Simulation summary

Within HSE06 hybrid DFT, Ni₂Te₂BrCl (#25) is found to have a sizes of the largest moments within atomic spheres (Ni) of 1.22 μB.
GaMn₃C (#221) was studied in r2SCAN meta-GGA, where its largest spin moment within a sphere equals 3.07 μB. When it is measured, the ordered moment is 1.8 μB (cubic, for Mn, 4.2 K).
Within r2SCAN meta-GGA, VNb₂B₄ (#71) is found to have a volume of 9.9 Å³ per atom.
Sn6As5 (C2/m) was studied in r2SCAN+rVV10, where its mean Bader charge (Sn) equals 0.64 e and its mean Bader charge (As) equals -0.77 e.
Au₆PtMn (#12) was studied in r2SCAN meta-GGA, where its plasma frequency equals 6.13 eV, its rms Fermi velocity equals 8.68 ×10⁵ m/s, its resistivity times mean free path equals 12.1 ×10⁻¹⁶ Ω m², its lowest plasma frequency equals 5.90 eV, its highest plasma frequency equals 6.53 eV and its resistivity times mean free path along best axis equals 11.0 ×10⁻¹⁶ Ω m².
VTlCsCl₆ (#5) was studied in HSE06 hybrid DFT, where its sizes of the largest moments within atomic spheres (V) equals 0.96 μB.
Within r2SCAN+rVV10, CdBi₆S₈I₄ (#2) is found to have a nearest neighbours (Bi–S) of 2.65 Å, a nearest neighbours (Cd–S) of 2.73 Å and a nearest neighbours (Bi–I) of 3.13 Å.
Within r2SCAN shifted to the HSE06 gap, Al₃EuCaO₇ (#4) is found to have a refractive index at 589 nm (at 18° from a) of 1.72, a refractive index at 589 nm (at 18° from c) of 1.75 and a refractive index at 589 nm (along b) of 1.77.
zinc oxide (ZnO) was studied in r2SCAN shifted to the HSE06 gap, where its calculated onset above band gap equals 0.01 eV, its onset of direct absorption at 10 per μm equals 3.20 eV, its direct absorption at 589 nm equals 0.00 per μm and its efficiency of an ideal solar cell 0.5 μm thick by direct absorption equals 11.5 %.
Within r2SCAN meta-GGA, YBiO4 (I41/a) is found to have a field gradient Vzz (Y) of 0.44 ×10²¹ V/m², a field gradient's asymmetry (Y) of 0.00, a field gradient Vzz (Bi) of 17.7 ×10²¹ V/m², a field gradient's asymmetry (Bi) of 0.00, a quadrupole coupling size (Bi) of 181 MHz and a highest NQR line (Bi) of 30.1 MHz.
C₂H₄O₆P₂Sn₂ (#14) was studied in r2SCAN+rVV10, where its electron mass (at 14° from [10−1]) equals 0.86 m_e, its electron mass (at 5° from [101]) equals 1.6 m_e and its electron mass (along b) equals 3.3 m_e.
Pd8SnGe2 (Immm) was studied in r2SCAN meta-GGA, where its interband ε2 (0.5 eV) equals 49, its interband ε2 (0.75 eV) equals 45, its interband ε2 (1 eV) equals 42, its interband ε2 (1.25 eV) equals 37, its interband ε2 (1.5 eV) equals 26 and its interband ε2 (2 eV) equals 19.
Within r2SCAN shifted to the HSE06 gap + spin-orbit coupling, LiZn2InTe4 (I-42m) is found to have a refractive index at long wavelengths of 2.68, an electronic permittivity of 7.18, a refractive index at 589 nm of 3.07, a birefringence at long wavelengths of 0.000, a birefringence at 589 nm of 0.003 and an onset of direct absorption at 1 per μm of 2.04 eV.
Within HSE06 + spin-orbit coupling, CdHg₄S₅ (#156) is found to have an electron mass in the lightest direction of 0.084 m_e, an electron mass in the heaviest direction of 0.096 m_e, an electron density of states mass of 0.081 m_e, an effective density of conduction states at 300 K of 5.8e+17 per cm³, a hole mass of 1.2 m_e and a hole mass in the lightest direction of 0.83 m_e.
Within r2SCAN meta-GGA, MgPtSn (Pnma) is found to have an interband ε2 (3 eV) of 15 and an interband ε2 (5 eV) of 6.1.
Within r2SCAN+rVV10, HfAu₂Te₃ (#12) is found to have a bulk over shear modulus of 2.34, a longitudinal sound speed of 2.81 km/s, a transverse sound speed of 1.47 km/s, a mean sound speed of 1.64 km/s, a Debye temperature of 163 K and a minimum lattice thermal conductivity of 0.36 W/(m K).